Calculated properties

Rb2BaW2O8 (C2/c) / r2SCAN meta-GGA / crystallographic density D_x: 5.56 g/cm3 / formation energy with respect to competing phases: -6 meV atom⁻¹ / atomization energy per atom: 5.85 eV atom⁻¹
⅔ CH3 + ⅓ SiH3 on Si(111) at −1.6% strain / LDA (remark: counted from the hydrogen-terminated face) / Δ(surface stress): -0.342 N/m
HfOS (P213) / r2SCAN meta-GGA / crystallographic density D_x: 8.21 g/cm3 / formation energy with respect to competing phases: -4 meV atom⁻¹ / atomization energy per atom: 6.86 eV atom⁻¹
Rb2SiP2 (Ibam) / r2SCAN+rVV10 / formation enthalpy: -0.61 eV atom⁻¹